First-principles data

Si(110) surface with all other surface sites capped by H, reaction AsH3(g) → AsH2* + H* (dissociative adsorption) at two bonded surface atoms (bare Si and bare Si), surface cell area 1.25 nm² by transition-state theory on RPBE//r²SCAN+rVV10 (remark: r2SCAN+rVV10 missed its lab check on barriers) → log10 of the rate of crossing the barrier in s⁻¹ (from the gas at 1 Torr, per free site, 400 °C) 0.3, log10 of the rate of crossing the barrier in s⁻¹ (from the gas at 1 Torr, per free site, 600 °C) 0.9, log10 of the rate of crossing the barrier in s⁻¹ (from the gas at 1 Torr, per free site, 800 °C) 1.3, log10 of the rate of crossing the barrier in s⁻¹ (from the gas at 1 Torr, per free site, 1000 °C) 1.6